CrCo2Ir in Cmcm; r2SCAN; compression modulus 191 GPa
NiIrCuGa in F-43m; r2SCAN; bare Drude plasma energy 5.19 eV; lowest plasmon excitation energy 15.22 eV; LSPR quality factor −ε′/ε″ (λ = 633 nm) 0.22; solar absorptance αs (opaque) 40 %; fraction of daylight transmitted by a 10-nm-thick film 26 %; absorptive part ε2 of the interband dielectric function averaged from 800 to 2500 nm 32